DFT results

Si, aluminum–gold complex (Al_{Si}–Au_{Si}), charge +1, spin 1/2, about Cs symmetry, nucleus: Si with 3 Si at 2.34 to 2.36 Å and 1 Au at 2.42 Å, with the most spin / HSE06 (remark: the isotropic part lacks core polarization) / isotropic HFCC of ²⁹Si: -55.5 MHz / ²⁹Si anisotropic HFCC A_aniso (A∥ = A_iso + 2A_aniso): -28.2 MHz